Nb1 S2, sheet by DFT (PBEsol) → lattice constant a 3.303 Å, mean distance to the nearest neighbour 2.462 Å, height between the outermost atoms 3.114 Å